Ir₂ZrHfCa (space group I4̄m2) was studied in MS2, where its density of states within about 0.4 eV of the Fermi level equals 0.619 states/eV per atom.